{"formula": "N diffusion along the Σ13 (431)[-111] symmetric tilt grain boundary in bcc Mo", "xc": "DFT-PBEsol", "remark": "the same calculation in r2SCAN missed its lab check", "energy of substitutional N relative to the lowest-energy N configuration there [eV]": 0.68, "energy difference between interstitial N and the most stable state of N there [eV]": 0.00}
{"formula": "N diffusion along the Σ9 (114)[1-10] symmetric tilt grain boundary in bcc W", "xc": "DFT-r2SCAN", "remark": "this method missed its lab check", "energy of substitutional N relative to the lowest-energy N configuration there [eV]": 1.25, "energy difference between interstitial N and the most stable state of N there [eV]": 0.00}